monoclinic HfO<sub>2</sub> (space group #14), complex formed by a S atom occupying an O lattice site and a Sc atom occupying a Hf lattice site, charge +1, on the O site with 3 Hf at 2.04 to 2.14 Å, atom: S with 1 O at 1.70 Å, 1 Sc at 2.46 Å and 5 Hf at 2.50 to 3.34 Å, part of the defect; DFT (r2SCAN); net Bader charge on S in the ground state: -0.12 e
4H-SiC (space group #186), complex formed by a S atom occupying a C lattice site and a vanadium atom occupying a Si lattice site, 4H polytype, charge +3, on the C site with 4 Si at 1.89 Å and the Si site with 4 C at 1.88 to 1.89 Å, atom: S with 3 Si at 2.20 Å and 1 V at 2.47 Å, part of the defect; DFT (r2SCAN); net Bader charge on S in the ground state: -1.44 e
RhSi (space group Pnma), S trapped at a vacancy of Si, S next to 6 Rh and 2 Si; DFT (r2SCAN); Bader charge on S: -0.47 e; QTAIM atomic basin volume of S: 14.4 Å^3
zinc-blende ZnS(110) with mixed molecular and dissociated H<sub>2</sub>S, one per top Zn, one third as SH and H, surface S atom (bonded to H and Zn; accepting an H bond from N, donating an H bond to S; 0.3 Å above the adsorbate-free surface's top heavy atom) beside reacted HNMe2 (turned into C2H8N (with H from the slab, with no bond to the surface)), adsorbate coverage of 0.82 per nm²; r2SCAN on r2SCAN+rVV10 geometries (remark: the surface is metastable, as it has a lower form; other products may be lower); S Bader charge (ground state): -0.56 e; q<sub>Bader</sub>(S) with the core hole (hole charge included): -0.34 e
CoSi (space group #198), S at a vacancy trap on the Co sublattice, 3 Co and 5 Si around the sulfur atom; DFT (r2SCAN); Bader charge on S: -1.27 e; QTAIM atomic basin volume of S: 14.7 Å^3
pristine GaAs (110) facet, S atom (in F3S, which has no bond to the surface; bonded to 3 F) of reacted SF6 (split into F3S (with no bond to the surface) and 3 × F (on Ga)), adsorbate coverage of 0.74 per nm²; r2SCAN on r2SCAN+rVV10 geometries (remark: other products may be lower; less sure, as electrons probably drifted into a level that the hole pulls down; a charge-transfer final state, so the main line may lie higher); q<sub>Bader</sub>(S) with the core hole (hole charge included): 2.04 e; adsorbate Bader electron gain in the core-hole state (overstates charge transfer): 0.75
pristine p(2×2)-reconstructed Ge(100) with buckled dimers, S atom (bonded to H and C, and to Ge of the surface) of intact adsorbed MeSH, adsorbate coverage of 0.78 per nm²; r2SCAN on r2SCAN+rVV10 geometries (remark: less sure, as electrons probably drifted into a level that the hole pulls down); q<sub>Bader</sub>(S) with the core hole (hole charge included): -0.09 e; adsorbate Bader electron gain in the core-hole state (overstates charge transfer): 0.47
single S atom inserted into amorphous WSi<sub>2</sub>, in one cell, at the most stable site, with nearby atoms Si 2.32, W 2.37, W 2.43, W 2.56, Si 2.58 Å away; DFT (r2SCAN) (remark: a most stable site has a host atom moved to another place, and a lower one may have been missed; a learned potential made the glass); Bader charge on S: -1.05 e; approximate volume change per added S atom: 11.0 Å^3; largest shift in a host atom's position (one silicon atom): 3.29 Å